Calculated properties

Be on Si's site in 3C-SiC (F-43m) (charge -1, 1 unpaired electron, no free-carrier scattering, 1e20 defects/cm³) was studied in PBEsol (partly with r2SCAN force constants) + T-matrix and Boltzmann transport (remark: the same calculation in r2SCAN missed its lab check on dopants that give free carriers; the defect's scattering is probably a little low; leaves out scattering by the defect's spin or reorientation; may not be converged in the phonon mesh; from a small supercell, whose images affect the defect strongly; sensitive to a small gap between the defect's levels), where its lattice thermal conductivity at 300 K (free paths limited by boundaries to 20 nm) equals 31.2 W/(m K), its lattice thermal conductivity at 300 K (free paths limited by boundaries to 100 nm) equals 74.5 W/(m K) and its lattice thermal conductivity at 300 K (free paths limited by boundaries to 1000 nm) equals 146 W/(m K).